DFT results

PBEsol on HSE06 geometries gives the Ga_In-N_O complex in bixbyite In2O3 (charge +2, spin 1/2, on the In site with 6 O at a mean 2.19 Å, about C1 symmetry, nucleus: In with 6 O at 2.10 to 2.26 Å, 3.15 Å from the atom with the most spin) (remark: the isotropic part lacks core polarization) an isotropic ¹¹⁵In hyperfine coupling a of 62.7 MHz and an axial ¹¹⁵In hyperfine coupling b (A∥ = a + 2b) of 5.74 MHz.